Computed values

formula & symmetry & functional & result \\
\hline
CsCrH2F6 & C2/c, No. 15 & r²SCAN+U+rVV10 & in-plane hole effective mass m*_h,∥ 10 m_e; effective hole mass for density of states calculations 9.0 m_e; effective density of states in the valence band at 300 K 6.7e+20 cm^-3; splitting between the top valence band and the next same-spin band 0.00 eV; separation of the valence-band edges of the two spin channels 2.06 eV \\
CsKHfSe3 & C2/c, No. 15 & r²SCAN+rVV10 & mean net atomic charge of Cs from Bader analysis 0.80 e; mean net atomic charge of K from Bader analysis 0.81 e; mean net atomic charge of Hf from Bader analysis 2.05 e; mean net atomic charge of Se from Bader analysis -1.22 e \\
CuSc2InS4 & Cmcm, No. 63 & HSE06 hybrid DFT & calculated VBM–CBM gap 0.8 eV \\
Zr5MnRu4 & P4/mmm, No. 123 & r2SCAN meta-GGA & optical dielectric constant (real part, 633 nm) 4.0; ε″(633 nm) 23 \\
Ce2NpPuP4 & P2/m, No. 10 & r2SCAN meta-GGA & energy of cohesion 5.27 eV per atom; crystal density 7.40 g/cm3 \\
CsSbClF3 & I-42m, No. 121 & r2SCAN meta-GGA & ab-plane hole mass 1.5 m_e \\
SrZn & Pm-3m & r2SCAN meta-GGA & ε″ (interband, 0.5 eV) 57; ε″ (interband, 0.75 eV) 48; ε″ (interband, 1 eV) 17; ε″ (interband, 1.25 eV) 9.6; ε″ (interband, 1.5 eV) 7.9; ε″ (interband, 2 eV) 11 \\
RhS4 & P21/c & r²SCAN+rVV10 & maximum ρλ over the transport axes 108 ×10⁻¹⁶ Ω m² \\